compound & space group & theory & result \\
\hline
NaGaO2 & Pna21 & HISS & theoretical E$_g$ (HISS) 5.60 eV; theoretical HISS minimum direct gap minus fundamental gap 0.00 eV \\
Bi$_4$GeTe$_7$ & P$\bar{3}$m1, trigonal & HSE06+D3 & cell volume per atom 31.2 Å³ per atom \\